DFT results

With r²SCAN+rVV10, under hydrostatic pressure, we obtain for Cs3ScBr6 in Fm-3m a bulk modulus from hydrostatic compression of 16 GPa. Calculations on NaAgSnSe2 in P21/m with HSEsol yield a theoretical Eg of 0.88 eV. With rev-vdW-DF2, we obtain for As2SeS2 in C2, No. 5 a mass density of 4.03 g/cm^3 and an energy above the lowest-energy combination of other phases of 8 meV per atom. With DFT (r2SCAN), we obtain for OsRa2NaO6 in R-3m, No. 166 a mass loss as O2 in the first decomposition step of 7.4 %. Calculations on Mg11Y4La5 in P4/mmm, No. 123 (spin-paired calculation) with DFT (r2SCAN) yield a mean atomic volume of 28.7 A^3/atom. Calculations on Sn4TlCs3 in Ama2, No. 40 with DFT (PBE) yield a mean atomic volume of 50.1 A^3/atom. Calculations on HgBaSe2 in Pa-3, No. 205 with r²SCAN+rVV10 yield a ΔEf of -1.32 eV atom⁻¹. With DFT (r2SCAN), we obtain for Tl2SnTeO6 in P-31c a mass density of 6.80 g/cm^3 and a crystal binding energy relative to isolated atoms of 3.96 eV atom⁻¹. With r²SCAN+rVV10, we obtain for LiRbSb2O6 in P-31m, No. 162 a shear modulus μ of 30 GPa and an E-modulus of 77 GPa. Calculations on CaNaSbO4 in P2/m, No. 10 (compare: mixture) with DFT-LDA yield a V_LDA of 12.21 A^3/atom and an E_f (LDA) of -2.343 eV atom⁻¹. Calculations on TlAlC2O6 in R-3, No. 148 with DFT (r2SCAN) yield a net magnetic moment μ of 0.00 μB/atom. Calculations on Fe5Cr3Ge3 in P3m1, No. 156 with DFT (PBE) yield a mean atomic volume of 12.2 A^3/atom.